DFT results

Task: estimate the GGA-PBEsol result for rhombohedral Mg2GaBiO6 (R3).
Answer: bulk modulus 154 GPa

Q: What does GGA-PBEsol give for Ag (Fm-3m) (-1.5% biaxial strain in the (111) plane)?
A: The resistivity times mean free path, ρλ (in the basal plane) is 8.245 10⁻¹⁶ Ω m², the resistivity times mean free path, ρλ (along c) is 8.405 10⁻¹⁶ Ω m² and the mean in-plane stress, positive in tension is -3.582 GPa.

Q: What does MVS give for monoclinic MgRuGe2O6 (C2/m) (using the MgRuPb2O6 cell parameters)?
A: The net moment is 0.13 μB/atom.

In experiments on MoSe2 (R3m), a = 3.292, c = 19.392 Å (3R). In experiments on MoSe2 (hexagonal, P63/mmc), the density is 6.9 g/cm³ (298 K).
Task: estimate the HSE06+D3 result for 3R-MoSe2.
Answer: lattice constant a 3.266 Å, lattice constant c 19.62 Å, density 6.980 g/cm³, mean distance to the nearest neighbour 2.506 Å, shortest distance from Se to its first shell of neighbours 2.506 Å and longest distance from Se to its first shell of neighbours 2.506 Å

Q: What does GGA-PBEsol give for trigonal Ru3Rh2Ag (P3m1)?
A: The phonon-limited resistivity at 300 K is 15.2 μΩ cm.

Task: estimate the HSEsol result for LaPtSb (F-43m).
Answer: calculated band gap 0.76 eV

Q: What does HISS give for monoclinic ordered In0.5Al0.5Te (Cm)?
A: The calculated band gap is 0.89 eV.

Task: estimate the PBEsol+D3(BJ) result for rhombohedral ordered MgSe0.4Te0.6 (R3m) (remark: doubtful: it includes the strain energy of another functional's geometry).
Answer: energy of formation -0.89 eV/atom

Task: estimate the LDA result for orthorhombic In3GaN3Sb (Pmm2).
Answer: volume 17.3 Å³/atom

Q: What does HSEsol give for trigonal ordered In0.5Ga0.5Te (P3m1)?
A: The calculated smallest direct gap is 0.820 eV.

Task: estimate the GFN1-xTB (tight binding) result for trigonal Zr2Se (P-3m1).
Answer: density of states within about 0.2 eV of the Fermi level 3.880 states/eV per atom and mean Fermi velocity 0.653 10⁵ m/s

Task: estimate the GGA-PBEsol result for tetragonal HfCo2Si2 (I4/mmm).
Answer: density of states within about 0.2 eV of the Fermi level 0.503 states/eV per atom, Drude plasma energy (mean over directions) 4.492 eV, Drude plasma energy (in the basal plane) 3.745 eV, Drude plasma energy (along c) 5.699 eV, resistivity times mean free path, ρλ (mean over directions) 12.14 10⁻¹⁶ Ω m² and resistivity times mean free path, ρλ (in the basal plane) 16.13 10⁻¹⁶ Ω m²

Task: estimate the LDA result for trigonal Cs3ClBr2 (P-3m1) (remark: without LO-TO splitting).
Answer: top optical phonon 138 cm-1

Task: estimate the r2SCAN+D3(BJ)-ATM result for CsVOBrCl3 (P1) (remark: doubtful).
Answer: hole mass (harmonic mean over directions) 3.021 m_e

Q: What does PET-OMat-S (machine-learned potential) give for tetragonal ordered Zr2.5Ti0.5Sn (I4/mmm) ([001], [110] shear strain component = +4.5%)?
A: The lowest optical phonon at the zone centre (negative if imaginary) is 52.92 cm⁻¹.

Q: What does GGA-PBEsol give for rhombohedral CuAl4 (R-3m)?
A: The phonon-limited resistivity at 300 K is 5.4 μΩ cm.